DFT results

formula & space group & system & theory & remark & result \\
\hline
cristobalite-type BAsO₄ & - & N_O defect, at the chemical potential limit most favorable to the defect & r2SCAN with HSE06 band edges & further charges may be stable & formation energy with Fermi level at valence band top (charge +3) 0.61 eV; formation energy with Fermi level at valence band top (charge +2) 1.71 eV; formation energy with Fermi level at valence band top (charge +1) 2.79 eV; formation energy with Fermi level at valence band top (charge 0) 4.12 eV; formation energy with Fermi level at valence band top (charge -1) 7.73 eV \\
orthorhombic Cu1 H3 Na2 & Cmce, orthorhombic & Liᵢ defect, Δμ from equilibrium with the host's decomposition products & r2SCAN with HSE06 band edges & further charges may be stable & formation energy with Fermi level at valence band top (charge +1) -0.57 eV \\
double perovskite Sr₂YRuO₆ (1 0 1̄) surface & - & terminated by O over O and O & DFT-r2SCAN & - & outer atoms move out from slab middle (O) -0.34 Å \\
CrWN2 & Amm2 & (001) surface, ending in W over Cr and, on the other side, ending in 2 N over Cr & DFT-r2SCAN & - & mean surface energy 2.25 J/m²; mean tensile surface stress averaged over directions 4.4 N/m \\
monoclinic As3 Ge2 Sn1 & C2/m, monoclinic & - & r2SCAN+rVV10 & - & layer electron affinity 3.93 eV; layer thickness between outermost nuclei 5.48 Å; layer spacing in the crystal 6.94 Å; shortest contact between layers 3.42 Å \\
diamond cubic Si & - & Pt_Si–Siᵢ & DFT-HSE06 & Pt_Si–Si_i(+1) has rearranged away from the named sites & binding energy (positive if they attract) (Pt_Si(0) + Si_i(+1) → Pt_Si–Si_i(+1)) 3.23 eV \\
orthorhombic Hf2 N2 S1 & Immm, orthorhombic & V_Hf defect & r2SCAN with HSE06 band edges & - & zero phonon line (electron capture at charge +2) 1.67 eV; relaxation energy (electron capture at charge +2) 0.83 eV; mean phonon energy (electron capture at charge +2) 28 meV; lower bound on the Huang Rhys factor (electron capture at charge +2) 29.4; classical barrier to nonradiative capture (electron capture at charge +2) 0.22 eV; emission peak if radiative (electron capture at charge +2) 0.85 eV \\
monoclinic As1 Be1 P1 Si1 & Cc, monoclinic & O_As defect & r2SCAN with HSE06 band edges & - & zero phonon line (hole capture at charge 0) 1.18 eV; relaxation energy (hole capture at charge 0) 0.94 eV; mean phonon energy (hole capture at charge 0) 21 meV; lower bound on the Huang Rhys factor (hole capture at charge 0) 44.6; classical barrier to nonradiative capture (hole capture at charge 0) 0.02 eV \\
orthorhombic Au2 Mg1 (1 3 1) surface & Cmcm, orthorhombic & terminated by Au2 Mg1 over Au2 Mg1 & DFT-r2SCAN & - & outer atoms move out from slab middle (Mg) 0.06 Å; outer atoms move out from slab middle (Au) 0.04 Å \\
monoclinic ordered AgAlTe₁.₅S₀.₅ & C2, monoclinic & Sr_Ag defect, at the chemical potential limit most favorable to the defect & r2SCAN+rVV10 with HSE06 band edges & - & formation energy with Fermi level in mid gap 1.84 eV \\
rock-salt SrSe & - & Liᵢ defect, at the chemical potential limit most favorable to the defect & r2SCAN+rVV10 with HSE06 band edges & - & formation energy with Fermi level at valence band top (charge +1) -1.84 eV; formation energy with Fermi level at valence band top (charge 0) 1.18 eV \\
YbSn3 & Pm-3m & (111) surface, ending in YbSn3 over YbSn3 & DFT-r2SCAN & - & outer atoms move out from slab middle (Yb) -0.17 Å; outer atoms move out from slab middle (Sn) 0.00 Å \\
orthorhombic F4 K2 O1 Te1 (0 0 1) surface & Cmcm, orthorhombic & terminated by 2 F over K₂TeO, from the bulk band edges & DFT-r2SCAN & - & electron affinity 1.7 eV \\
monoclinic La2 Na1 O6 Os1 (0 1 0) surface & P2₁/c, monoclinic & terminated by O over O & DFT-r2SCAN & - & moment within spheres of topmost atoms (Os) 1.21 μB \\
Chevrel-phase Mo₃Te₄ (011̄2) surface & - & terminated by Te over half a plane of Te and Mo & DFT-r2SCAN & - & work function 5.2 eV \\
delafossite AgAlO2 & R-3m & Ti on Al's site & DFT-HSE06 & further charges may be stable & transition level above valence band (+1/0) 2.32 eV; transition level below conduction band (+1/0) 0.49 eV \\
CuAu-type In₀.₅Ga₀.₅As & - & Te_As–Te_As, long-range-ordered alloy & DFT-r2SCAN & - & lowest energy found relative to the nearest pair (charge +2, 5.87 Å apart) -0.05 eV; lowest energy found relative to the nearest pair (charge +2, 5.92 Å apart) -0.05 eV \\
La2Au5Al8Si2 & Cmmm & (010) surface, ending in Au over 2 Al, Au, 2 Al, Au and 2 Al & DFT-r2SCAN & - & work function 4.2 eV \\
tetragonal ordered BeGe₀.₅Si₀.₅P₂ & I4̄, tetragonal & V_P defect & r2SCAN with HSE06 band edges & - & zero phonon line (hole capture at charge 0) 0.84 eV; relaxation energy (hole capture at charge 0) 0.16 eV; mean phonon energy (hole capture at charge 0) 39 meV; lower bound on the Huang Rhys factor (hole capture at charge 0) 4.0; classical barrier to nonradiative capture (hole capture at charge 0) 0.76 eV; emission peak if radiative (hole capture at charge 0) 0.69 eV \\
SrGe2 & Pnma & (101) surface, ending in Ge over 3 Ge & DFT-r2SCAN & - & surface energy 0.6 J/m2 \\
tetragonal Ga2 Se1 Si1 & I4̄2d, tetragonal & V_Si defect, at the chemical potential limit most favorable to the defect & r2SCAN with HSE06 band edges & further charges may be stable & formation energy with Fermi level at valence band top (charge +2) 1.52 eV; formation energy with Fermi level at valence band top (charge +1) 1.92 eV; formation energy with Fermi level at valence band top (charge 0) 2.35 eV; formation energy with Fermi level at valence band top (charge -1) 2.79 eV; formation energy with Fermi level at valence band top (charge -2) 3.52 eV \\
HgC4N3H5Cl2 & P21/m & (001) surface, ending in H over C and 2 H, from the bulk band edges & r2SCAN+rVV10 & - & electron affinity 3.0 eV \\
alpha-quartz GeO₂ & P3₁21, trigonal & F_O–Si_Ge & PBE0 & F_O–Si_Ge(-1) has rearranged away from the named sites & transition level above valence band (+1/-1) 4.85 eV \\
monoclinic F2 O6 S2 Sn1 (1 0 0) surface & P2₁/c, monoclinic & terminated by O (out of SnO) over Sn (out of SnO) and O, from the bulk band edges & r2SCAN+rVV10 & - & ionization energy 7.0 eV \\